[HSE06//r2SCAN+rVV10] HCl/InP(110) (2.0 molecules nm⁻² adsorbed on the clean surface), reaction HCl(g) → HCl(surface, split or whole), 1.47 nm² slab cell (remark: r2SCAN+rVV10 missed its lab check on metals): coverage-averaged reaction energy, 0 → this coverage = -1.41 eV, avg. reaction energy, initial coverage 0.7 nm⁻², final coverage as stated = -1.47 eV
[r2SCAN+rVV10//rev-vdW-DF2] atomic B adsorbate/tetragonal MoSi2(112) (Si-terminated) (remark: the same calculation in rev-vdW-DF2 missed its lab check; the surface itself rearranges; an adsorbed atom has sunk below the surface): formation energy relative to BH3(g) and H2(g) = -0.53 eV
[DD-PBE0 on HSE06 geometries] wurtzite GaN [P63mc], Ga on N's site, charge +3, spin 1/2, about Cs symmetry, nucleus: Ga with 4 N at 1.92 to 1.96 Å, 4.63 Å from the atom with the most spin, mean of 2 alike (remark: this charge is never the stable one): net spin within the atom's Voronoi cell = 0.008 electrons
[BEEF-vdW on rescaled rev-vdW-DF2 geometries] interstitial F atom beneath the C54-TiSi2(111) surface with Si termination, axes a < b < c, the most weakly bound atom of an adsorbed layer of 10.3 F atoms/nm² (7 per cell), with the others left on the surface, most stable site 2.15 to 4.3 Å deep (remark: the same calculation in rev-vdW-DF2 missed its lab check on pure metals; the clean surface is partly reconstructed; the layer reconstructs the surface, and other reconstructions may be lower; metastable, as a structure with a displaced host atom lies lower): relative energy (on-surface fluorine taken as zero) = 4.25 eV